Computed values

When the reaction N-H* + SiMe3(NHSiMe3) → N-SiMe3* + SiMe3(NH2) (SiMe3(NHSiMe3) = hexamethyldisilazane) on amorphous Si3N4 with 4.3 NH2 and 4.3 NH per nm² (1.16 nm² cell) is calculated with r2SCAN+rVV10 (remark: one patch of a glass that a learned potential made; the slab has a lower form), the H–N separation at the saddle point for the bond that forms is 1.46 Å, the Si–N separation at the saddle point for the bond that forms is 1.92 Å, the d_TS(N–H) of the bond cleaved in the reaction is 1.15 Å, the d_TS(Si–N) of the bond cleaved in the reaction is 2.15 Å, the lower bound on ν_imag of the transition state is 637 cm⁻¹ and the zero-point correction to the activation energy measured from the separated reactants is -0.04 eV.

We ran transition-state theory on optB88-vdW//r2SCAN+rVV10 on the reaction Hf(MeCp)2Me(OMe) → C14H19HfO* + H* (by C-H scission; Hf(MeCp)2Me(OMe) = methoxo(methyl)bis(methylcyclopentadienyl)hafnium) at a full inhibitor layer of (dimethylamino)trimethylsilane (bound by SiMe3(NMe2) → SiC5H14N* + ½ H2; 2.0 per nm²) on clean (110) facet of W (1.48 nm² surface unit cell, gas-phase pressure of 10 Pa) (remark: not checked against measurements; assumes that the H is carried off; from a constrained structure, not a true saddle; the inhibitors move aside, over an unknown barrier; the top may be a constrained point on the way into the layer; with estimated vibrations) and found that its log10(net TOF / s⁻¹) at 150 °C, without competing reactions is -7.1, its log10(net TOF / s⁻¹) at 250 °C, without competing reactions is -6.5 and its log10(net TOF / s⁻¹) at 350 °C, without competing reactions is -6.2.

When calcium-doped tetragonal HfO2 (space group P42/nmc) with Ca on 3.12% of its cation sites and compensating vacancies on 1.56% of its O sites (Hf31CaO63 SQS supercell, one configuration, matched to the polar phase's (111) plane at 0% biaxial strain, own lowest-energy orientation) is calculated with r2SCAN+rVV10 (remark: the tetragonal cell is distorted, and is tetragonal only on average), the average AIM (Bader) charge of Ca is 1.59 e, the average AIM (Bader) charge of Hf is 2.73 e and the average AIM (Bader) charge of O is -1.37 e.

We ran PBEsol on rescaled r2SCAN geometries (VASP) on Mg substituting for Al at the I1 intrinsic stacking fault on (0001) in AlN (aluminum nitride) (space group P63mc, No. 186) (charge state -1) (remark: not checked against measurements; uncertain by about 0.01 eV from the potential step across the fault) and found that its dopant segregation energy at the site closest to the fault plane, taken from the side of the polar fault with the lower dopant energy, negative values meaning segregation is favored is 0.198 eV and its dopant segregation energy at the most favorable site near the fault, taken from the side of the polar fault with the lower dopant energy, negative values meaning segregation is favored is 0.000 eV.

When a Mg dopant on an Al site in CuAu-ordered GaAlAs2 (space group P-4m2, No. 115) (chemically ordered alloy, growth conditions giving the lowest formation energy, Δμ(Mg) = -1.28 eV, Δμ(Al) = -1.19 eV with respect to elemental Mg and Al) is calculated with r2SCAN with HSE06 band edges + a hydrogenic model with r2SCAN's band mass (remark: not checked against measurements), the charge-state 0 formation energy (E_F at the VB maximum) is 1.27 eV.

When an anatase cell of 8 TiO2 units in which lanthanum replaces 4 of the titanium atoms and 2 oxygen atoms are missing (lowest-energy arrangement identified, zero stress, space group P21/c) is calculated with r2SCAN+rVV10 (remark: not checked against measurements; the anatase cell is probably only metastable; the anatase cell is partly reconstructed), the proportion of the valence band edge derived from oxygen states is 0.96, the relative contribution of Ti orbitals to the CB edge is 0.83, the relative contribution of La orbitals to the CB edge is 0.09 and the relative contribution of O orbitals to the CB edge is 0.08.

We ran r2SCAN-D4//ωB97X-D3(BJ) on the gas-phase dissociation SiMe3(NHSiMe3) → SiMe2(NHSiMe3) + CH3 (remark: not checked against measurements) and found that its bond dissociation energy D_0 is 3.60 eV.

We ran rev-vdW-DF2 on the band of the symmetric stretch of H bonded to two Si (one mode per cell) at the reacting site after the step Si2H5* → SiH* + SiH4(g) (at two bonded surface atoms (Si-Si2H5 and Si-H)) on H-terminated Si(110) (apart from the reaction site) (1.3 nm² per periodic cell) (remark: not checked against measurements; the product may have lower forms) and found that its infrared intensity I_⊥ (per cell, field perpendicular to the surface plane) is 1.4 km/mol.

When NH2NH(ads) on F-precovered Ir(111) with an F areal density of 7.8 × 10^14 cm⁻² (slab cell with a surface area of 1.03 nm²) is calculated with rev-vdW-DF2, the minimum adsorbate–surface N–Ir distance is 2.10 Å, the N–H bond length in the adsorbate is 1.04 Å and the adsorbate N–N bond length is 1.44 Å.

When the reaction Si-H + HF → Si-F + H2 of one molecule with one Si-H bond in amorphous SiN:H network in which H makes up 20% of the atoms (Si44N62H26 cell) (at one Si–H bond of length 1.49 Å chosen for an energetically low product, with nearest neighbours 1 H and 3 N for the attacked atom and 1 Si for the leaving atom) is calculated with r2SCAN+rVV10 (remark: this method missed its lab check on reaction energies; the glass is a bond-switching model), the E(reacted glass) + E(gas-phase by-product) − E(pristine glass) − E(gas-phase reactant) is -1.69 eV.

We ran r2SCAN ΔSCF on an In atom (with a share of the trapped electrons; neighbours O at 2.09, 2.12 and 2.28 Å; nearest metal Zn at 2.53 Å; 2.9 Å from the defect) at interstitial H (charge -1; as a hydroxyl; nearest metals Zn at 2.6 Å, Zn at 2.6 Å, Ga at 2.6 Å, Ga at 2.6 Å and In at 2.9 Å) in amorphous In-Ga-Zn oxide (In:Ga:Zn = 1:1:2) (remark: not checked against measurements; a learned potential made the glass; metals trap two of the electrons, and in HSE06 such forms are almost never as stable as charge +1; includes a lasting rearrangement of the glass; without the cell's charged background, about 0.2 eV higher per unit of positive charge) and found that its In 3d BE shift vs. mean In BE of the defect-free film is -0.25 eV.

When a defect pair of interstitial O and an Al dopant on a Zn site in InGaZnO4 (IGZO) (space group P2/m, No. 10) (Ga and Zn ordered in rows, charge 0, spin 1/2, about C1 symmetry, nucleus: Ga with 4 O at 1.82 to 1.91 Å, 3.43 Å from the atom with the most spin) is calculated with DD-PBE0 on HSE06 geometries (remark: this charge is never the stable one), the nuclear quadrupole coupling constant (NQCC) of gallium-69 is -31.9 MHz and the net spin within the atom's Voronoi cell is -0.001 electrons.